LMBJ gives Al3InAs2Sb2 (Pm) an electron band mass of 0.22 m_0.

In the lab, TiO2 (anatase, I41/amd) shows a smallest direct gap of 3.5 eV. LDA+U gives fluorite titanium(IV) oxide a computed direct band gap of 1.816 eV.

r2SCAN gives Ge4RuP4 (P1) a hole effective mass m_h* harmonically averaged over directions of 1.070 m_0.

r2SCAN gives Ru2Nb (I4/mmm) a basal-plane resistivity scaling figure of merit (ρ_0λ) of 6.973 10⁻¹⁶ Ω m² and a ρλ along the c-axis of 16.77 10⁻¹⁶ Ω m².